When P on N's site next to interstitial Be in wurtzite GaN (space group P63mc) (charge +1, spin 1/2, about Cs symmetry, nucleus: Ga with 3 N at 1.92 Å and 1 P at 2.24 Å, 4.3 Å from the atom with the most spin) is calculated with DD-PBE0 on HSE06 geometries (remark: this charge is never the stable one; the isotropic part lacks core polarization), the isotropic ⁶⁹Ga hyperfine coupling a is 182 MHz and the axial ⁶⁹Ga hyperfine coupling b (A∥ = a + 2b) is 7.57 MHz.